crystal; symmetry; method; remark; energy relative to the I-42m order [meV/atom]
Cu2ZnZrSe4; Ama2; r²SCAN; -; -8.797
AgCd2AlSe4; Amm2; LDA; doubtful: it includes the strain energy of another functional's geometry; 78.51
Cu2HgSnTe4; Aem2, #39; PBEsol; -; 8.729
AgNaIn2Te4; Amm2, #38; HSE06; doubtful: it includes the strain energy of another functional's geometry; 7.744
AgCuIn2S4; Ama2, #40; LDA; doubtful: it includes the strain energy of another functional's geometry; 30.13
AuCu2GaS4; P1, #1; GAM; doubtful: it includes the strain energy of another functional's geometry; 3.060
BeCu2ZrS4; C2, #5; HSE06; -; -6.860
Cu3AsS4; Amm2, #38; LDA; doubtful: it includes the strain energy of another functional's geometry; 74.02